* Al5Zn (space group P2/m, #10): r2SCAN+D3(BJ)-ATM density of states within about 0.4 eV of the Fermi energy 0.330 states/eV per atom
* Al3Ni2Nb (space group P4/mmm, #123): GGA-PBEsol density of states within about 0.2 eV of the Fermi energy 0.398 states/eV per atom, Hill-averaged shear modulus GH 84.95 GPa, Hill-averaged Young's modulus 217.8 GPa, elastic constant C11 263.6 GPa, elastic constant C12 105.6 GPa, elastic constant C13 135.6 GPa
* CoTiSi (space group P-62m, #189), Cd-on-Si substitution (next to 3 Co and 6 Ti), 1 in every 9 substituted: GGA-PBEsol substitutional energy 3.7 eV
* CoFe7 (space group I4/mmm, #139): MS0 (remark: doubtful: it includes the strain energy of another functional's geometry) formation energy 0.0 eV atom⁻¹
* NbTaC2 (space group R3m, #160), S-on-C substitution (site 5 of 8), dopant: S, 12.5%: GGA-PBEsol density of states within about 0.4 eV of the Fermi energy 0.345 states/eV per atom
* Hf4MoPd3 (space group P4/mmm), neutral Hf vacancy (8-fold site), 32-atom cell, from the pure elements: GGA-PBEsol E_form 2.1 eV
* Hf3Si2 (space group P4/mbm, #127), Pd-on-Si substitution, dopant: Pd, 4.17%: LDA density of states within about 0.4 eV of the Fermi energy 0.692 states/eV per atom
* SrIr2Ge2 (space group I4/mmm), (100) surface, 6.3 Å film: HISS workfunction 3.9 eV
* Hf2Ni2Zn3 (space group C2/m), (001) surface, 11.6 Å film: HSE06 density of states within about 0.2 eV of the Fermi energy 0.400 states/eV per atom
* BaMoO3 (space group P63/mmc), Sb substituting for Mo, 1 in 8: PET-MAD-S 1.6 (machine-learned potential) substitutional energy 3.6 eV
* Zr4Sr3BaO12 (space group Pm, #6), Sn-on-Zr substitution (site 1 of 2), 1 in every 8 substituted: r²SCAN substitutional energy 5.4 eV
* stibnite Sb2S3 (space group Pnma, #62), free-standing 2D crystal, layer count 2: rev-vdW-DF2 average electron effective mass 0.27 m0
* MoSrF6 (space group Fm-3m, #225), Cl-on-F substitution, 1 in every 24 substituted: HSE06 density of states within about 0.4 eV of the Fermi energy 0.000 states/eV per atom, total spin moment ms of the cell 8 μ_B, largest atomic spin magnetic moment 1.284 μ_B
* Al2Ga3PAs4(010) surface (space group Cm, #8), slab thickness = 4.0 Å: HSE06 mean distance to the closest neighbouring atom 2.358 angstrom, film thickness measured between the outermost atomic centers 2.609 angstrom, minimum interatomic distance 2.287 angstrom
* Ag5Au6Ge(010) surface (space group C2/m, #12), slab thickness = 8.6 Å: r²SCAN workfunction 4.4 eV
* Pt2VSe4Te2 (space group C2/m, #12): r²SCAN density of states within about 0.4 eV of the Fermi energy 0.380 states/eV per atom, spin polarization near the Fermi level 35.57 %, largest atomic spin magnetic moment 1.777 μ_B
* YLaSeS (space group R3m, #160), neutral S vacancy, 28-site supercell: r²SCAN mean outward displacement of first-shell atoms from the defect site 0.045 angstrom, greatest distance moved by any host atom 0.055 angstrom
* GaPd2La (space group R-3m, #166): GGA-PBEsol density of states within about 0.2 eV of the Fermi energy 0.512 states/eV per atom, mean magnitude of the group velocity on the Fermi surface 5.333 10⁵ m/s
* VTiTa3C5 (space group I4mm, #107): PET-OMAD-S (machine-learned potential) bulk modulus K 289 GPa
* Rh2NiPt2Co2 (space group Pm, #6): r²SCAN density of states within about 0.4 eV of the Fermi energy 1.085 states/eV per atom, spin polarization near the Fermi level -37.52 %, largest atomic spin magnetic moment 2.086 μ_B
* ZrTiCu2Si4 (space group P4mm), neutral Si-on-Cu antisite, 32-atom cell, from the pure elements: optB88-vdW (remark: doubtful: it includes the strain energy of another functional's geometry) E_form 0.1 eV
* ZrCaP2, (11-20) surface slab, slab thickness of about 9 Å, indexed in the ordered cell, Ca atoms nearest the surface replaced with Ba: HSE12s+SOC electron affinity χ 3.1 eV
* Al3Ni2Pt (space group P4/mmm, #123), Ga-on-Al substitution (14-fold site), 1 in every 12 substituted: HSE06 (remark: doubtful: it includes the strain energy of another functional's geometry) substitutional energy 0.5 eV
* Co2Mn2SiGe(11-20) surface (space group P-6m2, #187), slab thickness = 6.0 Å: GGA-PBEsol workfunction 4.8 eV
* AlZn3(11-20) surface (space group R-3m, #166), slab thickness = 8.4 Å: GGA-PBEsol density of states within about 0.2 eV of the Fermi energy 0.297 states/eV per atom
* WLiFrO4 (space group I-4, #82): r²SCAN lattice parameter a 5.979 angstrom, unit-cell parameter c 8.371 angstrom
* InK4Br5(001) surface (space group I4/m, #87), slab thickness = 13.1 Å: PBEsol+D3 (remark: doubtful: it includes the strain energy of another functional's geometry) E_surf 0.2 J m⁻²
* Al3In2P5(11-20) surface (space group R3m, #160), slab thickness = 6.0 Å: optB88-vdW E_vac − E_VBM 5.7 eV
* AlMg2NaSeS3 (space group Cm, #8): LDA calculated E_gap 3.0 eV
* Pt2Se3Te (space group P21/m), sheet, 3 layers: LDA workfunction 5.1 eV
* Ni2Ge (space group P63/mmc), Sn substituting for Ge, 1 in 12: r²SCAN substitutional energy 0.6 eV
* Al8Cr4La (space group C2/m, #12): GGA-PBEsol lattice parameter a 10.27 angstrom, lattice parameter b 8.986 angstrom, unit-cell parameter c 4.984 angstrom